First-principles data

Mg3ZnO4 (space group #129), -2.25% biaxial strain in the (001) plane
functional: DFT-PBEsol
wavenumber of the lowest-lying optical phonon at the Brillouin zone centre (negative if imaginary): 90.15 1/cm
isotropic average of the lattice thermal conductivity tensor at 300 K: 21.53 W m⁻¹ K⁻¹
phonon thermal conductivity perpendicular to the c-axis at 300 K: 25.66 W m⁻¹ K⁻¹
lattice thermal conductivity κL along c at 300 K: 13.25 W m⁻¹ K⁻¹
orientation-averaged phonon thermal conductivity at 300 K for isotopically pure material: 22.63 W m⁻¹ K⁻¹

corundum V2O3 (space group R-3c), -2% biaxial strain in the (11-20) plane
functional: DFT-PBEsol
wavenumber of the lowest-lying optical phonon at the Brillouin zone centre (negative if imaginary): 214.7 1/cm

BaSrMg4 (space group #216)
functional: MS0
ΔEf: -0.09 eV per atom

CaSiGeO5 (space group C2/c)
functional: DFT (r2SCAN)
conduction-band effective mass: 0.47 m0

Ir2Si3Ge (space group #6)
functional: PET-OMat-S (machine-learned potential)
isotropic shear modulus μ (Hill approximation): 68.83 GPa
VRH Young's modulus: 180.4 GPa
highest phonon frequency at q = 0 for the cell used in the calculation: 444.4 1/cm
formation energy referenced to the Pnnm phases of IrGe2 and IrSi2: 1.579 meV atom⁻¹
ν_VRH: 0.310
longitudinal acoustic velocity (polycrystalline average): 5.192 km/s

Y2BiSbO8 (space group #65)
functional: DFT-PBEsol
hole conductivity effective mass (directional harmonic mean): 1.946 m0
isotropic shear modulus μ (Hill approximation): 68.11 GPa
VRH Young's modulus: 178.3 GPa
ν_VRH: 0.309
longitudinal acoustic velocity (polycrystalline average): 6.212 km/s
transverse elastic wave velocity in the polycrystal: 3.267 km/s

Rb2TlInO4 (space group P2/m), +2% biaxial strain in the (010) plane, other dimensions held
functional: r2SCAN+D3(BJ)-ATM
remark: without LO-TO splitting
highest optical phonon frequency at Γ: 452 1/cm

NbGa (space group #63)
functional: hybrid DFT (HSE06)
remark: without LO-TO splitting
highest optical phonon frequency at Γ: 304 1/cm

LiCdAs (space group P63mc)
functional: hybrid DFT (HSE06)
computed band-gap energy: 0.44 eV

Nb2MoRu4Ir (space group #123)
functional: MACE-MPA-0 (machine-learned potential)
K0: 250 GPa

Ga2Te5 (space group I4/m)
functional: DFT (r2SCAN)
average volume per atom: 32.8 Å³/atom

Cs2LiInF6 (space group #164)
functional: DFT-PBEsol
conduction-band effective mass: 0.58 m0

Co3PtN (space group #221), +1% biaxial strain in the (001) plane
functional: DFT (r2SCAN)
wavenumber of the lowest-lying optical phonon at the Brillouin zone centre (negative if imaginary): 124.7 1/cm

Ta2WO8 (space group #8), on the lattice of V2WO8
functional: r2SCAN0
computed Eg^dir: 4.580 eV

GdTaO4 (space group P2/c)
functional: hybrid DFT (HSE06)
computed band-gap energy: 5.74 eV

TaNb7 (space group P4/mmm)
functional: DFT (r2SCAN)
average volume per atom: 18.0 Å³/atom

SrTiN2 (space group #129)
functional: DFT (r2SCAN)
ΔEf: -1.65 eV per atom

ZrTiGe2O8 (space group #21)
functional: PET-MAD-S 1.6 (machine-learned potential)
isotropic average of the lattice thermal conductivity tensor at 300 K: 9.305 W m⁻¹ K⁻¹
orientation-averaged phonon thermal conductivity at 300 K for isotopically pure material: 9.393 W m⁻¹ K⁻¹

KTlPb2Br6 (space group #146)
functional: B3PW91
average volume per atom: 39.7 Å³/atom

NbTaW2Si2 (space group #42)
functional: DFT-PBEsol
DOS near EF (about ±0.2 eV): 0.757 states/eV per atom
isotropic shear modulus μ (Hill approximation): 120.2 GPa
VRH Young's modulus: 311.1 GPa
isotropically averaged Drude plasma energy: 4.272 eV
bulk resistivity × MFP, directional mean: 11.10 10⁻¹⁶ Ω m²
ν_VRH: 0.294

AlIn3Sb4 (space group P-43m)
functional: PET-MAD-S 1.6+D3(BJ) (machine-learned potential)
ΔEf: -0.20 eV per atom

Ti4N2AsSb (space group #187)
functional: SevenNet-l3i5 (machine-learned potential)
remark: doubtful: it relaxed to a cell whose proportions differ from the given one's by over 8%
K0: 134 GPa

GaVO4 (gallium vanadate) (space group #82), at 2 GPa
functional: hybrid DFT (HSE06)
remark: without LO-TO splitting
highest optical phonon frequency at Γ: 993 1/cm

In3Ga4P4As3 (space group #160)
functional: optB86b-vdW
remark: doubtful: it includes the strain energy of another functional's geometry
ΔEf: -0.25 eV per atom